Computed values

[r2SCAN on r2SCAN+rVV10 geometries] 2H-MoTe2 (P63/mmc) with As on 2.08% of the Te sites (5.4×10²⁰ cm⁻³), bulk layered crystal, periodic array of neutral dopants, at the undoped r2SCAN+rVV10 lattice, no spin-orbit coupling (remark: the same calculation in HSE06 missed its lab check): calculated change in the band gap (undoped host with as many holes in jellium) = 0.005 eV
[HSE06 on r2SCAN geometries] ZnO (space group P63mc) doped with 2.6×10²¹ cm⁻³ Al (6.25% of the Zn sublattice), neutral dopants in a periodic supercell, undoped r2SCAN lattice parameters, without SOC (remark: this method missed its lab check): calculated change in the band gap (undoped host with as many electrons in jellium) = -0.273 eV, rise of the absorption edge (undoped host with as many electrons in jellium) = 1.819 eV, optical effective mass (undoped host with as many electrons in jellium) = 0.531 m_e, unscreened plasma energy (undoped host with as many electrons in jellium) = 2.62 eV
[TASK on r2SCAN geometries] SiGe (F-43m) with Sb on 1.56% of the Si sites (3.7×10²⁰ cm⁻³), ordered alloy, periodic array of neutral dopants, at the undoped r2SCAN lattice, no spin-orbit coupling (remark: the same calculation in HSE06 missed its lab check): calculated change in the band gap (undoped host with as many electrons in jellium) = -0.013 eV, optical effective mass (undoped host with as many electrons in jellium) = 0.322 m_e, unscreened plasma energy (undoped host with as many electrons in jellium) = 1.25 eV
[HSE06 on r2SCAN geometries] tellurium-doped silicon (Fd-3m) with a substitutional dopant concentration of 3.9×10²⁰ cm⁻³ (0.781 at.%), neutral dopants in a periodic supercell, undoped r2SCAN lattice parameters, without SOC (remark: this method missed its lab check): calculated change in the band gap (undoped host with as many electrons in jellium) = -0.027 eV, optical effective mass (undoped host with as many electrons in jellium) = 0.350 m_e, unscreened plasma energy (undoped host with as many electrons in jellium) = 1.75 eV